According to DFT (r2SCAN), Li1 Na1 Nb2 O4 (P-3m1, No. 164) has a high-frequency edge of the phonon DOS of 719 1/cm, a highest LO phonon frequency at Γ of 719 1/cm, a phonon band centre of 377 1/cm, a Debye temperature ΘD based on the mean phonon frequency ⟨ω⟩ of 723 K, a largest frequency gap in the phonon band structure of 0 1/cm and a zero-point vibrational energy of 70.0 meV atom⁻¹.

At the DFT (r2SCAN) level, zinc-blende SnGe (remark: may be too low, without LO-TO splitting) shows a high-frequency edge of the phonon DOS of 236 1/cm.

At the DFT (r2SCAN) level, Cu1 K1 Np1 S3 (Cmcm, No. 63) shows a high-frequency edge of the phonon DOS of 321 1/cm, a phonon band centre of 173 1/cm, a Debye temperature ΘD based on the mean phonon frequency ⟨ω⟩ of 331 K, a largest frequency gap in the phonon band structure of 59 1/cm, a zero-point vibrational energy of 32.1 meV atom⁻¹ and a mass-specific isochoric heat capacity at 298 K of 0.321 J/(g K).

According to DFT (r2SCAN), K2 O7 Si2 Sn2 (P-3m1, No. 164) has a high-frequency edge of the phonon DOS of 1089 1/cm, a highest LO phonon frequency at Γ of 1089 1/cm, a phonon band centre of 385 1/cm, a Debye temperature ΘD based on the mean phonon frequency ⟨ω⟩ of 739 K, a largest frequency gap in the phonon band structure of 152 1/cm and a zero-point vibrational energy of 71.6 meV atom⁻¹.

At the DFT (r2SCAN) level, Cr3 N1 Sn1 (P-4m2, No. 115) shows a high-frequency edge of the phonon DOS of 597 1/cm, a phonon band centre of 235 1/cm, a Debye temperature ΘD based on the mean phonon frequency ⟨ω⟩ of 451 K, a largest frequency gap in the phonon band structure of 121 1/cm, a zero-point vibrational energy of 43.7 meV atom⁻¹ and a mass-specific isochoric heat capacity at 298 K of 0.379 J/(g K).

According to DFT (r2SCAN), Cr1 Na1 S1 Se1 (R3m, No. 160) has a high-frequency edge of the phonon DOS of 337 1/cm, a highest LO phonon frequency at Γ of 331 1/cm, a phonon band centre of 195 1/cm, a Debye temperature ΘD based on the mean phonon frequency ⟨ω⟩ of 374 K, a largest frequency gap in the phonon band structure of 0 1/cm and a zero-point vibrational energy of 36.3 meV atom⁻¹.

According to DFT (r2SCAN), CuMnSnS4 (Imma) has a high-frequency edge of the phonon DOS of 362 1/cm, a phonon band centre of 201 1/cm, a Debye temperature ΘD based on the mean phonon frequency ⟨ω⟩ of 385 K, a largest frequency gap in the phonon band structure of 0 1/cm, a zero-point vibrational energy of 37.4 meV atom⁻¹ and a mass-specific isochoric heat capacity at 298 K of 0.437 J/(g K).

At the DFT (r2SCAN) level, Al7 N8 Y1 (Cm, No. 8) shows a high-frequency edge of the phonon DOS of 878 1/cm, a highest LO phonon frequency at Γ of 878 1/cm, a phonon band centre of 489 1/cm, a Debye temperature ΘD based on the mean phonon frequency ⟨ω⟩ of 938 K, a largest frequency gap in the phonon band structure of 0 1/cm and a zero-point vibrational energy of 91.0 meV atom⁻¹.